Calculated properties

Q: What does vdW-DF-C09 give for the Sr-Cu-Sn compound SrCuSn3 (space group I4mm, tetragonal)?
A: The calculated band gap is 0.0 eV.

Q: What does PET-MAD-S 1.6 (machine-learned potential) give for AgAu2Mg2Sc2Zn (space group P-4m2, tetragonal)?
A: The bulk modulus is 78 GPa.

Task: estimate the r2SCAN result for InAlMo2O8 (space group P-3m1) (remark: without LO-TO splitting).
Answer: highest zone-center phonon 1010 cm⁻¹

Task: estimate the PET-MAD-S 1.6 (machine-learned potential) result for the Ta-Ti-Co compound Ta2TiCo9 (space group P-3m1, trigonal) ((0001) in-plane biaxial strain of +1.5%).
Answer: volume 12 Å³ per atom

Q: What does r2SCAN give for CsNbRb2Se3Te (space group Cm, monoclinic) (uniaxially strained by +3% along [010])?
A: The lowest optical phonon at the zone centre (negative if imaginary) is 26.97 cm⁻¹.

Q: What does PBEsol give for AlAsGaInP2 (space group Cm, monoclinic)?
A: The Vickers hardness (empirical estimate) is 5.979 GPa, the longitudinal speed of sound in a polycrystal is 5.455 km/s, the transverse speed of sound in a polycrystal is 3.052 km/s and the elastic Debye temperature is 357.3 K.

Task: estimate the r2SCAN result for MgO5Si2 (space group Cmcm, orthorhombic).
Answer: volume 9 Å³ per atom

Q: What does PBEsol give for rubidium yttrium indium sulfide (RbY2InS4) (space group P-6m2, hexagonal) (remark: without LO-TO splitting)?
A: The highest zone-center phonon is 306 cm⁻¹.

Q: What does HSE06 give for W2Nb (space group Cmcm) (-1.2% biaxial strain in the (100) plane)?
A: The density of states within about 0.2 eV of the Fermi level is 0.342 states/eV per atom, the energy relative to the unstrained cell is 7.627 meV/atom and the mean in-plane stress, positive in tension is -6.662 GPa.

Task: estimate the rev-vdW-DF2 result for AlBN2 (space group Pm, monoclinic) ((100) in-plane biaxial strain of -0.75%).
Answer: calculated smallest direct gap 2.983 eV

Q: What does SevenNet-l3i5 (machine-learned potential) give for Ca2CuAuN (space group P4/mmm)?
A: The bulk modulus is 59 GPa.

Task: estimate the r2SCAN result for Ba2NiCd (space group R3m).
Answer: lowest optical phonon at the zone centre (negative if imaginary) 42.24 cm⁻¹